YNi4B4 (P42/nmc) by r2SCAN meta-GGA -> heat of formation -0.45 eV atom⁻¹
K₂N₂O₈Ti₅ (C2/m) by r²SCAN+rVV10 -> modulus of rigidity (G) 43 GPa, Young modulus 114 GPa